{"compound": "hexagonal boron nitride", "system": "nitrogen–carbon complex (N_B–C_B), at the measured lattice, charge 0, C1 symmetry", "method": "r²SCAN", "smallest bond length r(C–N) at the defect centre [Å]": 1.282, "⟨d(N–N)⟩ over 2 N neighbors of the defect N [Å]": 1.416, "total spin magnetic moment [Bohr magnetons]": 1}